DFT results

Cu2Zn4AlSi (space group P-6m2)
functional: TASK
DOS near EF (about ±0.2 eV): 0.247 states/eV per atom

FrPtH₂ (space group Cmcm)
functional: r2SCAN-L
DOS near EF (about ±0.4 eV): 0.118 states/eV per atom

Sr₂SnTe₃Se (space group Ama2)
functional: r2SCAN+rVV10
ΔHf: -1.31 eV per atom

Mo₂VRh (space group P4/mmm), constrained to the Ta₂VRh lattice
functional: DFT-PBEsol
DOS near EF (about ±0.2 eV): 1.147 states/eV per atom
⟨vF⟩: 2.852 10⁵ m/s
ħω_p (directional average): 4.841 eV
ab-plane unscreened plasma frequency: 4.910 eV
c-axis unscreened plasma energy: 4.702 eV
ρ0λ averaged over transport directions: 8.273 10⁻¹⁶ Ω m²